{"formula": "Mo substituting for Al at the Σ9 (221)[1-10] symmetric tilt grain boundary in CsCl-type NiAl", "case": "substituting for Al 0.2 Å from the boundary plane, one solute atom per 0.74 nm²", "xc": "r2SCAN", "remark": "not checked against measurements", "segregation energy from substitutional solution in the NiAl bulk (negative when the solute is bound) [eV]": -0.49}